First-principles data

tetragonal Ag2Co6CuIrAl6 in I4mm was studied in GGA-PBEsol (remark: doubtful: the cell and its end members may not have kept one structure), where its excess enthalpy over a mechanical mixture of P4mm AgCo3CuAl3 and P4mm AgCo3IrAl3 equals -8.789 meV atom⁻¹.